Simulation summary

thermal ALD of molybdenum films on Mo(110) from MoBr₄, with CH₃CH₂OH as the second reactant, doses: 10 Pa for 2 s then 100 Pa for 10 s, with 5 s purges | a mean-field microkinetic model on rev-vdW-DF2 (worse than guessing on published processes) (remark: this model missed its lab check; no growth of Mo, with solid C favoured; that may be false, as this functional puts deposition too far uphill; not yet steady) | net growth per cycle (GPC) of Mo at 400 °C: 0.039 atoms/nm²
thermal ALD of MoSi2 on Si-terminated hexagonal MoSi2(10-11) from MoO2Cl2, then SiHCl3, then H2, doses: 10 Pa for 2 s then 100 Pa for 10 s then 100 Pa for 10 s, with 5 s purges | a mean-field microkinetic model on optB88-vdW//rev-vdW-DF2 (worse than guessing on published processes) (remark: this model missed its lab check; some by-products' volatility is assumed; saturation is unsure, as dense layers rebuild the surface; no growth of MoSi2, with solid SiO2 favoured; that may be false, as this functional puts deposition too far uphill; not yet steady) | net growth per cycle (GPC) of Mo at 300 °C: 0.00 atoms/nm² | net growth per cycle (GPC) of Si at 300 °C: -0.088 atoms/nm²
thermal ALD of Mo3Si on Si-terminated Mo3Si(110) from Mo((CH3)3CN)2(N(CH3)2)2, then Si3H8, doses: 10 Pa for 2 s then 100 Pa for 10 s, with 5 s purges | a mean-field microkinetic model on optB88-vdW//rev-vdW-DF2 (worse than guessing on published processes) (remark: this model missed its lab check; growth from the precursor alone may be false; the model has no sink for the precursor's carbon, so any that stays limits growth; saturation is unsure, as dense layers rebuild the surface; no growth of Mo3Si, with solid Si3N4 favoured; that may be false, as this functional puts deposition too far uphill) | net growth per cycle (GPC) of Mo at 100 °C: 0.00 atoms/nm² | net growth per cycle (GPC) of Si at 100 °C: 0.00 atoms/nm² | net growth per cycle (GPC) of Mo at 200 °C: 0.00 atoms/nm² | net growth per cycle (GPC) of Si at 200 °C: 0.00 atoms/nm²